First-principles data

TaWGe2Si2 (P4/mmm), (110)-oriented surface, d_slab = 11.6 Å
functional: optPBE-vdW
remark: doubtful: it includes the strain energy of another functional's geometry
surface energy γ: 2.0 J m-2